Compound  Case  Method  Remark  Result
OH-terminated α-cristobalite SiO₂(101) bearing 4.9 single Si–OH groups per square nanometer  C atom (in C6H16HfN2; bonded to 3 H and N; one of 2 alike) of the adsorbed product of the step O-H* + O-Hf(NEtMe)3* → (O)2Hf(NEtMe)2* + HNEtMe (earlier: Hf(NEtMe)4 binds at O-H and loses NEtMe as HNEtMe), surface coverage 0.61 nm⁻²  HSE06 ΔSCF on r2SCAN+rVV10 geometries  its lab check passed, but had no case like this; the product may have lower forms  C 1s XPS binding energy referred to the vacuum level of the surface before adsorption and calibrated to a single measured peak 291.24 eV
gaseous tetrakis(ethylmethylamido)titanium (Ti(NEtMe)4)  C atom (bonded to 2 H, N and C; one of 4 alike), in the isolated-molecule limit  PBEsol ΔSCF on r2SCAN+rVV10 geometries  -  C 1s BE (vs. E_vac, one-point calibration to experiment) 290.78 eV; ΔEB(C 1s) relative to C bound to 4 H in CH₄(g) -0.06 eV